Calculated properties

At the r²SCAN level, a Zn atom (bonded to 4 O; to 5 O without the defect; 2.63 Å from the defect) at interstitial H (charge -1; as a hydroxyl; nearest metals Zn at 2.3 Å, Zn at 2.3 Å, Zn at 2.6 Å, Zn at 2.7 Å and In at 2.8 Å) in amorphous In-Ga-Zn-O (In:Ga:Zn = 1:3:6) (remark: such values missed their lab check; a learned potential made the glass; metals trap two of the electrons, and in HSE06 such forms are almost never as stable as charge +1) shows a quadrupole coupling C_Q of ⁶⁷Zn of 20.2 MHz and a field-gradient asymmetry η of 0.28. According to HSE06 on r2SCAN geometries, a Zn atom (bonded to 4 O; 2.54 Å from the defect) at interstitial H (charge +1; as a hydroxyl; nearest metals Zn at 2.4 Å, Zn at 2.5 Å, In at 2.7 Å, In at 2.7 Å and Zn at 3.0 Å) in amorphous In-Zn oxide (In:Zn = 1:2) (remark: such values missed their lab check; a learned potential made the glass) has a quadrupole coupling C_Q of ⁶⁷Zn of -21.3 MHz. At the LAK on r2SCAN geometries level, a Zn atom (bonded to 6 O; 3.48 Å from the defect) at an O vacancy holding one H (charge -1; as H on metal; the missing O was bonded to 1 In and 2 Zn; nearest metals Zn at 1.8 Å, In at 1.9 Å, Zn at 1.9 Å, In at 3.1 Å and Ga at 3.5 Å) in amorphous In-Ga-Zn-O (In:Ga:Zn = 3:1:2) (remark: such values missed their lab check; a learned potential made the glass; it may ionize in a larger cell; metals trap two of the electrons, and in HSE06 such forms are almost never as stable as charge +1; the sign means little, as η is near 1) shows a quadrupole coupling C_Q of ⁶⁷Zn of -9.4 MHz. At the r²SCAN level, a Zn atom (with a share of the trapped electrons; neighbours O at 1.91, 1.97 and 2.06 Å; nearest metal Ga at 2.52 Å; 2.91 Å from the defect) at interstitial H (charge -1; as a hydroxyl; nearest metals Ga at 2.4 Å, In at 2.8 Å, Zn at 2.9 Å, Zn at 3.0 Å and Ga at 3.6 Å) in amorphous In-Ga-Zn-O (In:Ga:Zn = 3:2:1) (remark: such values missed their lab check; a learned potential made the glass; it may ionize in a larger cell; metals trap two of the electrons, and in HSE06 such forms are almost never as stable as charge +1; includes a lasting rearrangement of the glass) shows a quadrupole coupling C_Q of ⁶⁷Zn of 31.2 MHz and a field-gradient asymmetry η of 0.21.